Calculations on Ga2AuIr8Ta9Ge7 in #119 with r2SCAN meta-GGA yield a shear modulus of elasticity of 82 GPa and a Young's modulus of 218 GPa.
With r2SCAN meta-GGA, we obtain for Al3Te5 in #14 a shear modulus of elasticity of 15 GPa and a Young's modulus of 36 GPa.
With r2SCAN meta-GGA, we obtain for PdSn4 in Ccce a shear modulus of elasticity of 26 GPa and a Young's modulus of 68 GPa.
With DFT (PBEsol), we obtain for Ni2YCaH6 in #225 a shear modulus of elasticity of 55 GPa and a Young's modulus of 144 GPa.
With r2SCAN+rVV10, we obtain for CuNOF4 in #2 a shear modulus of elasticity of 13 GPa and a Young's modulus of 35 GPa.
With r2SCAN+rVV10, we obtain for CoLiK2H6 in #164 a shear modulus of elasticity of 14 GPa and a Young's modulus of 35 GPa.
With r2SCAN+rVV10, we obtain for Ti2Tl6O6Se in #12 a shear modulus of elasticity of 10 GPa and a Young's modulus of 25 GPa.
With r2SCAN meta-GGA, we obtain for CaCo2O4 in P-6 (no spin) a shear modulus of elasticity of 115 GPa and a Young's modulus of 293 GPa.
Calculations on rhombohedral copper scandium oxide with r2SCAN+U+rVV10 yield a shear modulus of elasticity of 46 GPa and a Young's modulus of 126 GPa.
With r2SCAN+rVV10, we obtain for Co4Sb9As3 in R3 a shear modulus of elasticity of 72 GPa and a Young's modulus of 174 GPa.
Calculations on BeGeSe3 in #9 with r2SCAN meta-GGA yield a shear modulus of elasticity of 27 GPa and a Young's modulus of 67 GPa.
Calculations on Bi6Ba5O18 in #15 with r2SCAN meta-GGA yield a shear modulus of elasticity of 62 GPa and a Young's modulus of 158 GPa.